We ran DD-PBE0 on HSE06 geometries on Sc on the Al site paired with Ca on the Al site in wurtzite aluminum nitride (space group No. 186) (charge +1, spin 1, about Cs symmetry, nucleus: N with 3 Al at 1.90 to 1.94 Å and 1 Ca at 2.22 Å, with the most spin, mean of 2 alike) and found that its isotropic ¹⁴N hfcc is 11.3 MHz, its ¹⁴N dipolar HFCC A_dip (A∥ = A_iso + 2A_dip) is 17.9 MHz, its ¹⁴N nuclear quadrupole coupling constant is 5.18 MHz and its net spin within the atom's Voronoi cell is 0.753 electrons.